{"compound": "tetragonal BaWO4", "system": "substitutional Bi impurity at the W site (BiW), site fraction 1/4", "method": "DFT (r2SCAN)", "lattice constant a [angstrom]": 5.712, "unit cell dimension c [angstrom]": 12.54, "⟨dNN⟩ (dopant site, 4-fold coordination) [angstrom]": 2.002, "relative change in mean atomic volume [%]": 1.219}
{"compound": "TiP2O6F2", "space_group": "P-3", "system": "ultrathin sheet, 1 ML", "method": "vdW-DF3-opt2", "computed energy gap [eV]": 3.30}
{"compound": "Ru2AlSi(110)", "space_group": "P4/mmm", "system": "8.3 Å thick", "method": "PET-OMAD-S (machine-learned potential)", "specific surface energy [J/m^2]": 2.25}
{"compound": "Au2Cu2Sn(100)", "space_group": "P4/mbm", "system": "3.5 Å thick", "method": "DFT (r2SCAN)", "remark": "doubtful", "N(E) within ~0.2 eV of EF [states/eV per atom]": 0.336}
{"compound": "In2GaAlSb4", "space_group": "Pm", "system": "neutral vacant Al site (VAl) (site 2 of 2), 32-atom host supercell, chemical potentials taken from the elemental phases", "method": "SOGGA11", "remark": "doubtful: it includes the strain energy of another functional's geometry", "energy of formation [eV]": 2.27}
{"compound": "HgZn2S2Se", "space_group": "P3m1", "method": "DFT (PBEsol)", "average electron effective mass [m_0]": 0.07}
{"compound": "YIr2O6", "space_group": "P-31m", "method": "DFT (PBEsol)", "remark": "not the ground state", "computed energy gap [eV]": 0.00}
{"compound": "Sc7CoCl12", "space_group": "R-3", "system": "substitutional Zr impurity at the Sc site (ZrSc) (next to 5 Cl and 1 Co), site fraction 1/14", "method": "hybrid DFT (HSE06)", "lattice constant a [angstrom]": 13.34, "unit cell dimension c [angstrom]": 9.201, "⟨dNN⟩ (dopant site, 6-fold coordination) [angstrom]": 2.618, "relative change in mean atomic volume [%]": -0.397}
{"compound": "InGaAl2P2As2", "space_group": "Cm", "method": "DFT (r2SCAN)", "mean As–neighbor distance (4 nearest neighbors) [angstrom]": 2.493}
{"compound": "Cd2HgS2Te(100)", "space_group": "I-4m2", "system": "6.5 Å thick", "method": "hybrid DFT (HSE06)", "EA [eV]": 4.06}
{"compound": "Rb2NiF4", "space_group": "I4/mmm", "system": "neutral Ni vacancy, 28-atom cell", "method": "N12", "net spin magnetic moment per cell [μ_B]": 0.002, "largest local spin magnetic moment μ_spin [μ_B]": 1.188}
{"compound": "VNiGa", "space_group": "P6_3/mmc", "system": "neutral vacant Ga site (Va_Ga), supercell of 36 atoms", "method": "DFT (r2SCAN)", "average outward breathing displacement of the defect's nearest neighbours [angstrom]": -0.219, "largest host-atom relaxation distance [angstrom]": 1.236}
{"compound": "ZrNiB4", "space_group": "Cmmm", "system": "(110) surface, 11.2 Å film", "method": "AM05", "N(E) within ~0.2 eV of EF [states/eV per atom]": 0.329}
{"compound": "MgSn2", "space_group": "R32", "method": "N12-SX", "remark": "doubtful", "N(E) within ~0.4 eV of EF [states/eV per atom]": 0.358}
{"compound": "Ta2MoAlN2", "space_group": "P2_1/m", "method": "rev-vdW-DF2", "N(E) within ~0.4 eV of EF [states/eV per atom]": 0.376}
{"compound": "Li2MgCoF6", "space_group": "R3", "system": "neutral F vacancy (site 1 of 2), 40-atom cell", "method": "DD-r²SCANH", "remark": "doubtful: the result may owe much to the strain of another method's geometry", "computed widest band gap in the vicinity of the Fermi level [eV]": 3.738, "computed HOMO-LUMO gap [eV]": 3.589}
{"compound": "Cr2AgS4", "space_group": "C2/m", "method": "DFT (PBEsol)", "incompressibility [GPa]": 68}
{"compound": "CdAs2", "space_group": "Pna21", "method": "DFT (r2SCAN)", "volume [Å3/atom]": 27.5}
{"compound": "Cs2InBr2Cl3", "space_group": "Fmm2", "method": "PET-OMat-S+D3(BJ) (machine-learned potential)", "volume [Å3/atom]": 38.2}
{"compound": "D022 Pd3In", "system": "substitutional Ir impurity at the In site (IrIn), site fraction 1/8", "method": "r²SCAN+SOC", "ΔE_sub [eV]": 2.75}
{"compound": "BaS3(100)", "space_group": "Aea2", "system": "10.3 Å thick", "method": "DFT-LDA", "E_vac − E_VBM [eV]": 4.44}
{"compound": "Pb2CdSnSe4(11-20)", "space_group": "R3m", "system": "4.2 Å thick", "method": "hybrid DFT (HSE06)", "mean nearest-neighbour distance [angstrom]": 2.743, "height difference between the highest and lowest nuclei in the film [angstrom]": 2.247, "separation of the closest pair of atoms [angstrom]": 2.692}
{"compound": "chalcopyrite CuAlS2", "system": "substitutional Ni impurity at the Al site (NiAl), site fraction 1/8", "method": "vdW-DF", "net spin magnetic moment per cell [μ_B]": 2.974, "largest local spin magnetic moment μ_spin [μ_B]": 1.256}
{"compound": "NbAlC(110)", "space_group": "P4/nmm", "system": "4.4 Å thick", "method": "DFT (r2SCAN)", "electron work function [eV]": 3.67}
{"compound": "W2Rh9Ga", "space_group": "P4/mmm", "method": "hybrid DFT (HSE06)", "N(E) within ~0.4 eV of EF [states/eV per atom]": 0.402}
{"compound": "Zn2CdS2Se", "space_group": "Cmc2_1", "method": "DFT (r2SCAN)", "E_f [eV/atom]": -0.88}
{"compound": "Pb2CdSSe2", "space_group": "Imm2", "system": "neutral Se-on-S antisite (SeS), 30-atom host supercell, chemical potentials taken from the elemental phases", "method": "hybrid DFT (HSE06)", "remark": "doubtful: it includes the strain energy of another functional's geometry", "energy of formation [eV]": -0.08}
{"compound": "ordered Mg0.8Zn0.2Rh", "space_group": "P4/mmm", "method": "PET-OMAD-S (machine-learned potential)", "remark": "without LO-TO splitting", "highest optical phonon frequency at Γ [cm⁻¹]": 326}
{"compound": "Fe2PtPd(110)", "space_group": "P4/mmm", "system": "5.7 Å thick", "method": "DFT (PBEsol)", "N(E) within ~0.2 eV of EF [states/eV per atom]": 0.956, "electron spin polarization in an energy window around EF [%]": -62.40, "largest local spin magnetic moment μ_spin [μ_B]": 3.192}
{"compound": "ScTiSi(001)", "space_group": "P4/nmm", "system": "14.3 Å thick", "method": "vdW-DF-cx", "N(E) within ~0.2 eV of EF [states/eV per atom]": 0.812}
{"compound": "CaScSe2", "space_group": "P4/mmm", "system": "(110) surface, 14.0 Å film", "method": "hybrid DFT (HSE06)", "computed energy gap [eV]": 0.00}
{"compound": "Ag2AlF5", "system": "(010) surface slab, ≈14-Å-thick layer with the outermost F substituted by Cl, indices in the ordered crystal's lattice basis", "method": "DFT (PBEsol)", "EA [eV]": 6.04}